Relaxed structures from a DFT study of a Se vacancy near the interface of amorphous Al2O3 on monolayer WSe2

They can include metastable forms and reference structures, such as a clean host or a free molecule. Learned potentials proposed many of the starting structures, and made any amorphous part.

A periodic cell (Al64H8O100Se31W16, charge -2), relaxed in r2SCAN+rVV10:
219
Lattice="13.1978 0 0 0 11.4296 0 0 0 19.3007" pbc="T T T"
Se 10.913 0.622 1.445
Se 1.038 0.632 1.554
Se 4.301 0.64 1.594
Se 7.593 0.65 1.576
Se 2.623 3.501 1.6
Se 5.926 3.505 1.605
Se 9.234 3.506 1.645
Se 0.965 6.32 1.646
Se 4.29 6.331 1.6
Se 7.623 6.344 1.615
Se 2.637 9.191 1.584
Se 5.954 9.213 1.59
Se 12.561 9.189 1.559
Se 9.254 9.268 1.608
Se 12.448 3.482 1.747
Se 10.901 6.357 1.701
W 12.531 11.148 3.126
W 4.293 8.246 3.24
W 7.603 8.267 3.25
W 2.649 11.104 3.244
W 9.305 11.313 3.221
W 10.704 2.331 3.285
W 1.013 2.497 3.27
W 4.273 2.551 3.269
W 7.567 2.55 3.277
W 2.642 5.389 3.288
W 5.951 5.405 3.277
W 9.237 5.387 3.325
W 0.988 8.258 3.264
W 10.919 8.305 3.267
W 5.956 11.128 3.258
W 12.527 5.397 3.351
Se 0.919 0.602 4.884
Se 4.29 0.635 4.927
Se 7.645 0.663 4.95
Se 12.445 3.342 4.918
Se 5.917 3.499 4.943
Se 4.3 6.354 4.93
Se 2.655 9.201 4.91
Se 5.933 9.208 4.892
Se 9.272 9.341 4.864
Se 12.518 9.337 4.899
Se 9.213 3.413 5.005
Se 2.622 3.478 4.951
Se 0.998 6.356 4.965
Se 7.595 6.379 4.952
Se 10.88 6.403 4.974
H 1.314 7.412 7.01
H 1.674 11.024 6.975
H 9.474 6.241 7.338
H 7.411 8.691 7.619
O 12.284 0.658 7.662
O 6.913 9.502 7.812
O 9.653 10.393 7.776
O 1.441 10.572 7.802
O 1.331 2.351 7.918
O 9.384 5.497 7.94
O 1.241 7.639 7.961
Al 10.582 0.513 8.101
O 6.792 6.21 8.146
O 4.148 7.587 8.102
O 9.055 1.243 8.247
O 6.982 3.487 8.33
O 12.063 9.03 8.348
O 6.588 0.626 8.37
O 4.209 2.014 8.401
Al 12.902 2.247 8.424
O 11.54 3.257 8.391
O 11.975 6.032 8.397
Al 7.982 11.011 8.355
O 4.304 4.819 8.53
Al 5.264 9.011 8.46
Al 12.957 10.617 8.537
O 4.188 10.391 8.608
Al 5.288 3.382 8.683
Al 12.792 7.445 8.714
Al 10.823 4.785 8.839
Al 7.865 5.043 8.812
Al 5.283 6.384 8.879
Al 5.002 0.509 8.986
Al 2.648 7.395 9.013
Al 10.501 9.527 9.037
Al 2.535 2.09 9.066
Al 8.14 2.403 9.109
Al 2.395 10.358 9.34
O 9.212 3.776 9.549
O 11.299 11.102 9.651
O 5.859 8.1 9.81
O 2.246 5.925 9.878
O 9.685 8.293 9.878
O 2.633 0.553 10.008
O 0.658 10.165 10.006
O 8.277 10.571 10.104
O 13.088 1.803 10.217
Al 3.537 4.681 10.203
O 2.805 8.744 10.185
O 2.397 3.257 10.431
O 5.191 3.466 10.525
O 0.042 7.501 10.468
O 4.85 6 10.648
O 5.028 0.701 10.734
O 7.658 1.83 10.681
O 7.511 5.108 10.67
O 10.54 5.569 10.667
Al 11.888 0.78 11.131
Al 0.922 6.045 11.112
Al 8.426 9.036 11.099
O 13.167 4.523 11.249
Al 9.127 4.489 11.252
Al 10.596 7.322 11.278
Al 13.101 9.281 11.36
Al 8.472 0.356 11.451
Al 0.821 2.867 11.479
Al 5.654 7.708 11.478
O 10.167 0.981 11.646
Al 6.062 1.882 11.577
Al 5.95 4.808 11.595
Al 3.444 0.67 11.653
O 11.378 8.919 11.713
O 8.98 7.53 11.967
Al 2.906 8.743 11.975
O 6.797 8.988 12.009
O 10.356 3.533 12.159
Al 11.632 4.791 12.162
O 12.567 10.897 12.23
O 3.531 10.416 12.39
O 1.804 1.049 12.545
O 1.904 6.264 12.499
O 1.23 8.929 12.537
O 8.982 10.149 12.479
O 6.977 0.479 12.578
O 12.482 1.907 12.643
O 6.343 6.421 12.647
O 4.281 7.853 12.614
O 6.523 3.361 12.66
O 11.572 6.54 12.656
O 4.237 1.946 12.794
O 1.709 3.511 13.047
O 4.415 4.834 13.019
O 8.659 5.179 13.129
Al 8.005 6.811 13.149
Al 10.734 10.052 13.071
Al 10.507 1.977 13.203
Al 0.247 0.559 13.468
Al 7.266 9.728 13.585
O 8.654 2.262 13.742
Al 2.541 5.161 13.707
O 12.142 4.358 13.818
Al 4.893 6.54 13.794
Al 2.667 2.017 13.885
Al 5.137 3.283 13.915
O 10.725 0.131 14.045
Al 7.948 3.857 14.01
Al 3.864 10.433 14.125
Al 7.454 1.061 14.164
Al 11.709 7.123 14.292
O 7.796 8.101 14.337
Al 1.097 9.016 14.281
Al 0.397 3.597 14.358
O 10.871 8.743 14.381
O 5.495 10.017 14.612
O 0.417 10.599 14.691
O 0.884 1.922 14.846
O 3.459 6.262 14.821
O 2.798 9.157 14.839
O 7.849 10.909 14.788
O 3.268 0.516 14.86
O 6.074 1.868 14.935
O 3.592 3.259 14.94
O 6.456 4.376 14.871
O 0.116 7.698 14.938
O 10.896 2.383 14.953
O 1.334 4.939 15.039
Al 11.131 4.112 15.306
O 5.724 7.05 15.432
O 10.976 5.985 15.461
Al 10.576 0.724 15.728
O 9.225 4.212 15.782
Al 7.45 7.711 16.066
Al 10.478 9.014 16.131
O 12.7 3.668 16.23
O 8.835 1.266 16.322
Al 4.292 6.499 16.333
Al 5.686 10.206 16.395
O 12.196 0.606 16.504
O 9.314 7.771 16.519
Al 0.126 10.646 16.526
Al 8.156 10.967 16.54
Al 3.15 0.572 16.635
Al 6.507 4.753 16.576
Al 9.51 5.994 16.618
O 9.856 10.557 16.553
Al 6.004 1.82 16.708
Al 0.275 1.94 16.677
Al 3.521 3.52 16.7
Al 0.793 4.851 16.711
Al 2.947 9.023 16.666
O 7.64 6.053 16.821
Al 0.114 7.866 16.778
O 7.1 9.28 16.817
O 12.073 9.129 16.874
Al 8.867 2.874 16.965
O 4.728 4.855 16.983
O 1.262 9.237 16.988
O 3.996 10.441 16.956
O 6.515 0.207 17.08
O 1.454 0.536 17.053
O 4.256 1.929 17.152
O 7.067 3.168 17.259
O 1.89 3.565 17.28
O 0.406 6.339 17.445
O 3.662 7.668 17.363
O 10.229 2.828 18.041
O 10.202 5.388 18.084
H 11.782 2.293 18.336
H 10.384 3.767 18.316
O 12.779 2.152 18.392
H 10.477 5.96 18.809
H 13.103 2.788 19.059

A periodic cell (Al64H8O100Se31W16, charge -1, net moment 1 μB), relaxed in r2SCAN+rVV10:
219
Lattice="13.1978 0 0 0 11.4296 0 0 0 19.3007" pbc="T T T"
Se 10.881 0.792 1.438
Se 12.52 9.358 1.539
Se 0.992 0.794 1.556
Se 4.269 0.8 1.577
Se 7.581 0.801 1.555
Se 2.596 3.654 1.592
Se 5.907 3.659 1.588
Se 9.217 3.669 1.616
Se 0.94 6.494 1.624
Se 4.263 6.489 1.576
Se 7.592 6.504 1.588
Se 10.867 6.526 1.647
Se 2.603 9.361 1.567
Se 5.918 9.371 1.561
Se 9.221 9.415 1.569
Se 12.446 3.675 1.679
W 12.475 11.297 3.139
W 10.765 2.548 3.229
W 7.564 2.699 3.249
W 0.954 8.431 3.247
W 4.261 8.406 3.218
W 7.57 8.43 3.224
W 10.871 8.461 3.244
W 2.618 11.267 3.234
W 5.931 11.282 3.232
W 9.296 11.407 3.186
W 0.952 2.682 3.257
W 4.253 2.703 3.255
W 2.617 5.549 3.264
W 5.925 5.564 3.254
W 9.221 5.556 3.292
W 12.487 5.57 3.317
Se 0.89 0.772 4.87
Se 4.271 0.791 4.91
Se 7.638 0.806 4.905
Se 12.427 3.544 4.911
Se 2.593 3.638 4.931
Se 9.219 3.57 4.948
Se 5.91 3.653 4.918
Se 0.967 6.521 4.929
Se 4.274 6.512 4.908
Se 7.57 6.538 4.925
Se 2.626 9.361 4.894
Se 5.904 9.369 4.872
Se 9.235 9.48 4.85
Se 12.477 9.474 4.89
Se 10.848 6.565 4.954
H 1.326 7.426 7.024
H 1.674 11.053 7.02
H 9.474 6.235 7.378
O 12.269 0.618 7.668
H 7.402 8.57 7.719
O 6.914 9.406 7.82
O 9.648 10.334 7.788
O 1.43 10.547 7.807
O 1.33 2.291 7.918
O 9.385 5.459 7.936
O 1.251 7.618 7.98
Al 10.571 0.456 8.118
O 6.793 6.165 8.145
O 4.149 7.535 8.116
O 9.043 1.19 8.241
O 6.565 0.525 8.333
O 6.989 3.433 8.33
O 12.063 8.989 8.347
O 4.209 1.966 8.404
Al 12.9 2.203 8.437
O 11.555 3.234 8.376
O 11.972 6.007 8.376
Al 7.97 10.936 8.368
O 4.312 4.766 8.538
Al 5.258 8.961 8.485
O 4.171 10.336 8.609
Al 12.948 10.581 8.552
Al 5.295 3.329 8.698
Al 12.798 7.408 8.724
Al 10.833 4.755 8.838
Al 7.867 4.999 8.814
Al 5.286 6.334 8.892
Al 4.992 0.451 8.985
Al 2.653 7.35 9.034
Al 2.535 2.041 9.073
Al 8.164 2.368 9.115
Al 10.502 9.472 9.052
Al 2.387 10.309 9.351
O 9.225 3.738 9.547
O 11.296 11.054 9.659
O 5.859 8.046 9.829
O 2.242 5.874 9.882
O 9.678 8.237 9.883
O 2.63 0.505 10.015
O 0.654 10.113 10.011
O 8.274 10.516 10.113
O 13.084 1.755 10.222
Al 3.533 4.633 10.207
O 2.808 8.697 10.203
O 2.398 3.207 10.436
O 5.2 3.41 10.534
O 0.045 7.452 10.476
O 5.025 0.65 10.732
O 7.655 1.776 10.668
O 7.514 5.058 10.67
O 10.551 5.526 10.666
O 4.846 5.946 10.658
Al 11.885 0.737 11.143
Al 0.925 5.997 11.125
Al 8.43 8.985 11.115
Al 9.138 4.452 11.252
O 13.174 4.473 11.259
Al 10.601 7.274 11.285
Al 13.104 9.231 11.368
Al 8.47 0.306 11.455
Al 0.824 2.815 11.493
Al 5.659 7.664 11.499
Al 6.059 1.835 11.568
Al 5.949 4.763 11.598
Al 3.443 0.622 11.66
O 10.163 0.937 11.652
O 11.377 8.874 11.706
O 8.989 7.48 11.982
Al 2.911 8.691 11.992
O 6.802 8.94 12.028
O 10.357 3.486 12.161
Al 11.639 4.74 12.169
O 12.564 10.848 12.239
O 3.532 10.371 12.402
O 1.799 1.01 12.549
O 1.915 6.224 12.506
O 1.231 8.884 12.545
O 8.985 10.104 12.489
O 6.974 0.443 12.572
O 12.479 1.859 12.646
O 4.288 7.804 12.635
O 6.526 3.313 12.663
O 6.352 6.37 12.657
O 11.585 6.492 12.657
O 4.236 1.901 12.8
O 4.422 4.785 13.03
O 1.712 3.47 13.062
O 8.664 5.126 13.131
Al 10.742 10.01 13.071
Al 10.508 1.933 13.214
Al 8.014 6.761 13.165
Al 0.244 0.513 13.475
Al 7.275 9.67 13.607
Al 2.548 5.121 13.719
O 8.653 2.213 13.764
O 12.141 4.305 13.826
Al 4.909 6.487 13.813
Al 2.666 1.973 13.893
Al 5.128 3.235 13.923
O 10.729 0.088 14.049
Al 7.908 3.797 13.958
Al 3.869 10.39 14.136
Al 7.44 1.014 14.159
Al 11.726 7.079 14.291
Al 1.103 8.977 14.287
Al 0.402 3.562 14.37
O 7.803 8.048 14.356
O 10.889 8.7 14.376
O 5.498 9.969 14.628
O 0.418 10.557 14.704
O 3.476 6.212 14.84
O 2.801 9.115 14.85
O 7.849 10.873 14.797
O 3.264 0.473 14.868
O 6.069 1.826 14.94
O 0.875 1.878 14.855
O 6.465 4.334 14.874
O 0.132 7.654 14.947
O 10.901 2.335 14.97
O 3.588 3.216 14.954
O 1.33 4.913 15.047
Al 11.131 4.071 15.316
O 11.005 5.952 15.469
O 5.75 6.985 15.462
Al 10.57 0.669 15.731
O 9.271 4.184 15.839
Al 7.473 7.657 16.093
Al 10.484 8.965 16.122
O 12.712 3.622 16.242
O 8.86 1.217 16.367
Al 4.307 6.45 16.354
Al 5.689 10.161 16.409
O 12.182 0.546 16.523
O 9.328 7.723 16.52
O 9.855 10.501 16.548
Al 0.124 10.593 16.535
Al 8.16 10.923 16.549
Al 3.146 0.533 16.643
Al 6.531 4.715 16.58
Al 9.551 5.95 16.645
Al 6.006 1.779 16.713
Al 0.237 1.876 16.663
Al 3.535 3.491 16.716
Al 0.797 4.819 16.72
Al 2.95 8.978 16.673
Al 0.11 7.822 16.777
O 7.106 9.234 16.831
O 7.677 5.998 16.873
O 12.075 9.086 16.88
Al 8.882 2.833 16.979
O 4.754 4.811 17
O 1.264 9.186 17.006
O 3.995 10.399 16.969
O 6.518 0.166 17.089
O 1.445 0.502 17.065
O 4.256 1.888 17.162
O 7.078 3.122 17.263
O 1.925 3.598 17.33
O 3.652 7.617 17.374
O 0.303 6.282 17.467
O 10.207 2.846 18.108
O 10.347 5.442 18.12
H 11.763 2.317 18.34
H 10.38 3.798 18.328
H 11.213 5.828 18.293
O 12.759 2.136 18.394
H 13.127 2.81 18.989

A periodic cell (Al64H8O100Se31W16), relaxed in r2SCAN+rVV10:
219
Lattice="13.1978 0 0 0 11.4296 0 0 0 19.3007" pbc="T T T"
Se 10.654 0.877 1.42
Se 9.002 9.472 1.546
Se 0.751 0.839 1.589
Se 4.048 0.864 1.584
Se 7.375 0.861 1.554
Se 2.394 3.721 1.586
Se 5.707 3.718 1.589
Se 9.022 3.734 1.598
Se 12.254 3.764 1.635
Se 0.729 6.586 1.615
Se 4.053 6.56 1.571
Se 7.374 6.572 1.579
Se 10.654 6.607 1.626
Se 2.391 9.437 1.576
Se 5.701 9.441 1.561
Se 12.304 9.478 1.563
W 10.638 2.644 3.199
W 0.732 2.763 3.246
W 7.38 2.757 3.24
W 5.716 5.629 3.248
W 4.051 8.473 3.222
W 7.358 8.498 3.222
W 10.65 8.537 3.238
W 5.718 11.345 3.235
W 9.106 11.411 3.165
W 12.193 11.413 3.181
W 4.047 2.768 3.256
W 2.402 5.622 3.254
W 9.016 5.633 3.276
W 12.276 5.645 3.3
W 0.739 8.513 3.254
W 2.403 11.334 3.254
Se 0.667 0.862 4.876
Se 4.064 0.863 4.919
Se 7.45 0.856 4.88
Se 9.048 3.643 4.91
Se 12.242 3.639 4.911
Se 2.384 3.712 4.923
Se 5.72 3.714 4.911
Se 0.75 6.592 4.92
Se 4.061 6.573 4.904
Se 7.362 6.6 4.917
Se 10.639 6.637 4.942
Se 2.417 9.424 4.904
Se 5.696 9.435 4.881
Se 9.021 9.527 4.857
Se 12.249 9.551 4.894
H 1.396 7.544 7.029
H 1.698 11.202 7.122
H 9.527 6.25 7.424
O 12.299 0.601 7.671
H 7.439 8.5 7.753
O 6.96 9.348 7.796
O 9.694 10.294 7.78
O 1.465 10.562 7.806
O 1.381 2.219 7.901
O 9.436 5.439 7.929
O 1.314 7.634 7.993
Al 10.607 0.416 8.127
O 6.848 6.138 8.136
O 4.203 7.506 8.111
O 9.081 1.157 8.217
O 6.596 0.457 8.297
O 7.045 3.401 8.316
O 12.015 6.012 8.34
O 12.117 8.975 8.336
O 4.261 1.936 8.395
Al 12.949 2.179 8.441
O 11.633 3.243 8.355
Al 8.01 10.886 8.364
O 4.369 4.736 8.527
Al 5.304 8.935 8.486
O 4.206 10.303 8.597
Al 12.987 10.57 8.572
Al 5.35 3.298 8.696
Al 12.854 7.397 8.723
Al 10.896 4.75 8.832
Al 7.921 4.971 8.81
Al 5.342 6.306 8.89
Al 5.035 0.415 8.976
Al 2.714 7.328 9.042
Al 10.552 9.436 9.049
Al 2.587 2.01 9.07
Al 8.229 2.346 9.108
Al 2.429 10.281 9.355
O 9.288 3.711 9.536
O 11.339 11.024 9.661
O 5.912 8.02 9.828
O 2.288 5.846 9.866
O 9.729 8.201 9.878
O 2.68 0.477 10.014
O 0.703 10.079 10.014
O 8.326 10.482 10.106
O 13.131 1.725 10.217
Al 3.581 4.607 10.194
O 2.865 8.672 10.209
O 2.445 3.182 10.422
O 5.253 3.38 10.527
O 0.096 7.422 10.472
O 7.702 1.74 10.646
O 4.893 5.917 10.65
O 5.075 0.618 10.722
O 7.568 5.024 10.661
O 10.613 5.502 10.653
Al 11.933 0.714 11.149
Al 0.98 5.969 11.122
Al 8.487 8.955 11.118
Al 9.199 4.43 11.242
O 0.032 4.445 11.256
Al 10.659 7.247 11.284
Al 8.522 0.277 11.448
Al 13.156 9.201 11.374
Al 0.878 2.784 11.494
Al 5.717 7.647 11.502
Al 6.109 1.805 11.552
Al 5.996 4.74 11.589
Al 3.496 0.592 11.658
O 10.21 0.916 11.65
O 11.428 8.849 11.7
O 9.047 7.451 11.982
Al 2.966 8.659 11.999
O 6.862 8.917 12.03
O 10.411 3.462 12.155
Al 11.697 4.712 12.169
O 12.612 10.821 12.241
O 3.584 10.344 12.403
O 1.849 0.99 12.543
O 1.983 6.203 12.494
O 1.284 8.858 12.547
O 9.041 10.08 12.486
O 7.026 0.424 12.561
O 12.531 1.834 12.64
O 6.576 3.283 12.649
O 6.412 6.345 12.648
O 4.35 7.779 12.639
O 11.643 6.465 12.653
O 4.289 1.875 12.794
O 4.483 4.759 13.026
O 1.77 3.447 13.058
O 8.72 5.096 13.126
Al 10.799 9.988 13.068
Al 10.562 1.91 13.218
Al 8.074 6.734 13.167
Al 0.296 0.49 13.473
Al 7.338 9.642 13.612
Al 2.611 5.102 13.713
O 8.706 2.19 13.776
O 12.197 4.278 13.824
Al 4.974 6.461 13.813
Al 2.719 1.95 13.889
Al 5.176 3.207 13.917
Al 7.934 3.761 13.908
O 10.784 0.068 14.047
Al 7.485 0.99 14.147
Al 3.929 10.369 14.135
Al 11.79 7.058 14.286
Al 1.161 8.96 14.287
Al 0.463 3.544 14.367
O 7.869 8.023 14.359
O 10.954 8.678 14.372
O 5.559 9.948 14.629
O 0.475 10.538 14.707
O 3.541 6.187 14.84
O 2.86 9.094 14.849
O 7.908 10.86 14.796
O 3.316 0.451 14.865
O 6.119 1.803 14.934
O 0.924 1.856 14.851
O 6.529 4.308 14.865
O 0.196 7.633 14.946
O 10.963 2.312 14.975
O 3.641 3.194 14.952
O 1.389 4.899 15.038
Al 11.192 4.053 15.318
O 11.081 5.938 15.473
O 5.821 6.954 15.463
Al 10.624 0.643 15.732
O 9.376 4.173 15.896
Al 7.543 7.633 16.099
Al 10.547 8.939 16.117
O 12.781 3.604 16.243
O 8.94 1.196 16.404
Al 4.374 6.428 16.353
Al 5.749 10.142 16.409
O 12.231 0.517 16.536
O 9.393 7.7 16.527
O 9.913 10.472 16.541
Al 0.18 10.568 16.536
Al 8.221 10.905 16.548
Al 3.201 0.517 16.639
Al 0.271 1.848 16.648
Al 6.603 4.696 16.57
Al 6.066 1.762 16.708
Al 3.603 3.479 16.713
Al 0.867 4.81 16.712
Al 9.634 5.928 16.662
Al 3.011 8.958 16.668
Al 0.17 7.801 16.772
O 7.166 9.213 16.833
O 7.75 5.975 16.888
O 12.136 9.065 16.883
Al 8.954 2.819 17.004
O 4.828 4.791 16.998
O 1.326 9.165 17.012
O 4.052 10.383 16.97
O 6.579 0.148 17.089
O 1.497 0.494 17.071
O 4.315 1.871 17.162
O 7.142 3.102 17.262
O 2.008 3.623 17.35
O 3.72 7.599 17.373
O 0.351 6.261 17.473
O 10.472 5.462 18.14
O 10.251 2.862 18.176
H 11.378 5.791 18.204
H 11.802 2.363 18.336
O 12.799 2.154 18.39
H 10.433 3.824 18.352
H 0.006 2.861 18.913

A periodic cell (Al64H8O100Se31W16), relaxed in r2SCAN+rVV10:
219
Lattice="13.1978 0 0 0 11.4296 0 0 0 19.3007" pbc="T T T"
Se 10.604 0.879 1.421
Se 8.951 9.474 1.548
Se 0.701 0.839 1.592
Se 3.997 0.866 1.587
Se 7.323 0.863 1.556
Se 2.342 3.723 1.588
Se 5.655 3.72 1.59
Se 8.971 3.735 1.596
Se 12.203 3.764 1.634
Se 0.677 6.588 1.615
Se 4 6.562 1.573
Se 7.322 6.575 1.581
Se 10.602 6.61 1.627
Se 2.34 9.438 1.579
Se 5.65 9.443 1.564
Se 12.252 9.48 1.565
W 10.588 2.647 3.199
W 0.681 2.764 3.247
W 7.329 2.76 3.24
W 5.665 5.631 3.25
W 4 8.474 3.225
W 7.307 8.5 3.225
W 10.599 8.54 3.24
W 5.667 11.347 3.238
W 9.055 11.413 3.166
W 12.142 11.414 3.183
W 3.996 2.77 3.257
W 2.349 5.624 3.255
W 8.964 5.634 3.276
W 12.225 5.647 3.3
W 0.687 8.514 3.256
W 2.352 11.335 3.257
Se 0.616 0.864 4.877
Se 4.013 0.865 4.922
Se 7.399 0.859 4.881
Se 8.997 3.645 4.91
Se 12.191 3.641 4.911
Se 2.332 3.714 4.924
Se 5.669 3.716 4.912
Se 0.696 6.593 4.923
Se 4.008 6.574 4.906
Se 7.311 6.602 4.918
Se 10.587 6.638 4.942
Se 2.365 9.423 4.905
Se 5.645 9.436 4.885
Se 8.97 9.53 4.859
Se 12.198 9.552 4.896
H 1.418 7.589 7.031
H 1.711 11.212 7.131
H 9.541 6.244 7.422
O 12.312 0.601 7.676
H 7.451 8.5 7.747
O 6.972 9.347 7.794
O 9.708 10.291 7.781
O 1.478 10.565 7.81
O 1.395 2.214 7.904
O 9.45 5.435 7.931
O 1.331 7.638 7.997
Al 10.62 0.414 8.129
O 6.863 6.137 8.14
O 4.218 7.506 8.113
O 9.094 1.156 8.218
O 6.61 0.456 8.301
O 7.059 3.399 8.318
O 12.028 6.014 8.342
O 12.133 8.975 8.338
O 4.275 1.935 8.398
Al 12.963 2.178 8.445
O 11.65 3.244 8.36
Al 8.023 10.884 8.365
O 4.383 4.736 8.53
Al 5.318 8.935 8.487
O 4.219 10.302 8.6
Al 13.001 10.571 8.577
Al 5.364 3.297 8.698
Al 12.869 7.397 8.724
Al 10.911 4.751 8.835
Al 7.935 4.969 8.812
Al 5.357 6.306 8.892
Al 5.048 0.414 8.98
Al 2.73 7.328 9.045
Al 2.601 2.009 9.073
Al 8.243 2.345 9.11
Al 10.566 9.434 9.05
Al 2.443 10.281 9.359
O 9.302 3.709 9.539
O 11.352 11.022 9.664
O 5.927 8.021 9.829
O 2.301 5.845 9.867
O 9.743 8.2 9.88
O 2.694 0.477 10.018
O 0.717 10.079 10.018
O 8.34 10.48 10.107
O 13.146 1.724 10.22
Al 3.595 4.607 10.195
O 2.88 8.672 10.213
O 2.458 3.182 10.424
O 5.267 3.379 10.53
O 0.111 7.421 10.473
O 7.717 1.739 10.648
O 5.09 0.617 10.725
O 7.582 5.023 10.663
O 10.627 5.501 10.656
O 4.907 5.917 10.651
Al 0.995 5.969 11.123
Al 8.501 8.954 11.12
Al 11.947 0.714 11.153
Al 9.213 4.429 11.244
O 0.046 4.444 11.258
Al 10.673 7.246 11.285
Al 13.17 9.2 11.377
Al 8.536 0.275 11.45
Al 0.892 2.784 11.497
Al 5.732 7.647 11.504
Al 6.123 1.804 11.555
Al 6.01 4.74 11.591
Al 3.51 0.591 11.662
O 10.225 0.916 11.653
O 11.442 8.848 11.701
O 9.062 7.45 11.985
Al 2.981 8.659 12.003
O 6.877 8.917 12.033
O 10.425 3.461 12.158
Al 11.711 4.711 12.171
O 12.625 10.82 12.245
O 3.599 10.344 12.407
O 1.863 0.988 12.547
O 1.999 6.202 12.494
O 9.056 10.08 12.488
O 7.041 0.423 12.563
O 12.546 1.834 12.643
O 4.365 7.779 12.641
O 1.299 8.858 12.55
O 6.591 3.283 12.651
O 6.427 6.345 12.65
O 11.659 6.465 12.654
O 4.303 1.875 12.797
O 4.498 4.759 13.028
O 1.785 3.446 13.06
O 8.734 5.096 13.128
Al 10.815 9.989 13.07
Al 10.575 1.91 13.221
Al 8.088 6.734 13.17
Al 0.31 0.491 13.476
Al 7.352 9.643 13.615
Al 2.625 5.102 13.714
O 8.72 2.19 13.779
O 12.211 4.278 13.825
Al 4.989 6.46 13.815
Al 2.733 1.949 13.892
Al 5.19 3.206 13.919
Al 7.948 3.761 13.911
O 10.799 0.069 14.05
Al 7.499 0.99 14.149
Al 3.944 10.369 14.138
Al 11.805 7.059 14.287
Al 1.176 8.961 14.291
Al 0.477 3.545 14.369
O 7.883 8.023 14.361
O 10.969 8.679 14.374
O 5.573 9.948 14.631
O 0.489 10.539 14.711
O 3.556 6.188 14.841
O 7.923 10.861 14.798
O 3.33 0.451 14.869
O 6.134 1.803 14.936
O 0.938 1.857 14.854
O 6.543 4.308 14.867
O 0.21 7.634 14.948
O 2.874 9.094 14.852
O 10.978 2.313 14.977
O 3.656 3.194 14.954
O 1.403 4.9 15.039
Al 11.207 4.054 15.319
O 11.095 5.939 15.474
O 5.836 6.953 15.465
Al 10.639 0.645 15.735
O 9.391 4.173 15.899
Al 7.558 7.634 16.101
Al 10.562 8.94 16.119
O 12.795 3.606 16.243
O 8.955 1.198 16.409
Al 4.388 6.429 16.355
Al 5.764 10.142 16.412
O 12.246 0.519 16.54
O 9.409 7.701 16.529
O 9.928 10.473 16.543
Al 0.195 10.57 16.54
Al 3.215 0.518 16.643
Al 6.617 4.698 16.572
Al 8.236 10.906 16.551
Al 6.081 1.763 16.711
Al 0.287 1.851 16.652
Al 3.617 3.479 16.715
Al 0.881 4.811 16.712
Al 9.649 5.929 16.664
Al 3.026 8.959 16.671
Al 0.185 7.802 16.774
O 7.181 9.214 16.836
O 7.766 5.975 16.89
O 12.15 9.066 16.886
Al 8.968 2.82 17.008
O 4.842 4.792 17.001
O 1.34 9.167 17.014
O 4.067 10.384 16.973
O 6.594 0.149 17.091
O 1.512 0.495 17.076
O 4.33 1.871 17.165
O 7.155 3.103 17.265
O 2.02 3.621 17.35
O 3.735 7.6 17.375
O 0.366 6.262 17.474
O 10.491 5.464 18.14
O 10.262 2.867 18.184
H 11.397 5.792 18.202
H 11.813 2.371 18.338
O 12.81 2.163 18.393
H 10.444 3.829 18.356
H 0.017 2.869 18.917
